## Mn7OF12 [P-4, #81]
r2SCAN+U+rVV10 results
spin-spin angle θij of the nearest noncollinear pair: 76 °
μ₀M (noncollinearity allowed): 0.00 T
net moment per magnetic atom from an unconstrained noncollinear calculation: 0.00 μB